Calculated properties

According to ωB97M-V//r²SCAN+rVV10 with a CCSD(T) cluster correction, the etch step (*O)2(*S)SiF + HF(g) + NH3(g) → (*O)(*S)SiF2 + *OH + NH3(g) (HF breaking the Si-O back bond, with NH3 as the proton's relay; S in place of one of the site's O neighbours) on α-cristobalite SiO2(101) with 4.9 single silanols per nm² (1.63 nm² cell) (remark: r2SCAN+rVV10 missed its lab check on barriers; a higher saddle may lie on the way; the saddle covers only a later part of the step) has a barrier height measured from the adsorbed state of 1.11 eV and a transition-state energy vs. reactants at infinite separation of -0.31 eV.